DFT results

Formula & Symmetry & Method & Result \\
\hline
BaNiAs2 & Cmcm & r2SCAN & nearest neighbours (Ni–As) 2.43 Å; nearest neighbours (Ba–As) 3.31 Å \\
silver mercury fluoride Ag₆HgF₈ & R3̄ & r2SCAN & nearest neighbours (Ag–F) 2.23 Å; nearest neighbours (Hg–F) 2.38 Å \\
strontium manganese chloride SrMn₂Cl₆ & P3̄1m & r²SCAN+U+rVV10 & nearest neighbours (Mn–Cl) 2.54 Å; nearest neighbours (Sr–Cl) 2.89 Å \\
intermetallic Sr₃Ir₄Zn₂ & C2/m & r2SCAN & nearest neighbours (Ir–Ir) 2.45 Å; nearest neighbours (Ir–Zn) 2.57 Å; nearest neighbours (Sr–Ir) 3.01 Å \\
palladium indium sulfide Pd₃In₂S₂ & R3̄m & r2SCAN & nearest neighbours (Pd–S) 2.33 Å; nearest neighbours (Pd–In) 2.83 Å \\
Ti₄Zr₂C₃As₃ & C2/c & r2SCAN & nearest neighbours (Ti–C) 2.16 Å; nearest neighbours (Zr–C) 2.29 Å; nearest neighbours (Ti–As) 2.65 Å \\
lithium neptunium tin chloride LiNpSn₂Cl₈ & P1̄ & r²SCAN+U & nearest neighbours (Li–Cl) 2.46 Å; nearest neighbours (Sn–Cl) 2.57 Å; nearest neighbours (Np–Cl) 2.75 Å \\
C₅H₄N₆O₄ & Pca2₁ & r²SCAN+rVV10 & nearest neighbours (H–N) 1.05 Å; nearest neighbours (C–H) 1.09 Å; nearest neighbours (O–N) 1.22 Å; nearest neighbours (C–N) 1.30 Å; nearest neighbours (C–O) 1.34 Å \\
monoclinic rhenium dioxide & P2₁/c & r2SCAN & nearest neighbours (Re–O) 1.98 Å \\
SrMgZn & P21/c & r2SCAN & nearest neighbours (Zn–Zn) 2.75 Å; nearest neighbours (Mg–Zn) 2.87 Å; nearest neighbours (Sr–Zn) 3.25 Å \\
intermetallic Hf₂TaCo & P4/mmm & r2SCAN & nearest neighbours (Hf–Co) 2.74 Å; nearest neighbours (Hf–Ta) 3.02 Å \\
radium neptunium nitride Ra₃Np₂N₆ & I4/mmm & r2SCAN & nearest neighbours (Np–N) 1.98 Å; nearest neighbours (Ra–N) 3.01 Å \\